- TaCoTi (P3m1): MACE-MPA-0 (machine-learned potential) lowest Γ-point phonon frequency excluding acoustic modes (imaginary reported as negative) 124.4 cm⁻¹
- In4NPAs2 (Cm): PBE+D3(BJ) (remark: doubtful: it includes the strain energy of another functional's geometry) energy measured from that of the Pm ordering with an unlike-pair fraction of 62% 15.25 meV per atom
- ordered In0.5Ga0.5Se (P3m1), under uniaxial strain of -3% in the [11-20] direction: PBEsol+D3(BJ) average electron effective mass 0.08 mₑ
- Lu2ScAlO6 (P4/mmm): mBJ calculated energy band gap 4.44 eV
- ordered Sn0.25Si0.25Ge0.5 (P3m1), P3m1 atomic arrangement with 33% mixed pairs: PET-OMAD-S (machine-learned potential) average volume per atom 24.7 Å³/atom
- Ta2VTiSi4 (Pmm2): PET-OMat-S (machine-learned potential) average volume per atom 15.1 Å³/atom
- CuAlTe2 (P3m1), +1% biaxial strain in the (0001) plane, other dimensions held: PBEsol lowest Γ-point phonon frequency excluding acoustic modes (imaginary reported as negative) 34.39 cm⁻¹
- Au2In3Sb (R3m): PET-OMat-S (machine-learned potential) (remark: without LO-TO splitting) highest optical phonon frequency at Γ 116 cm⁻¹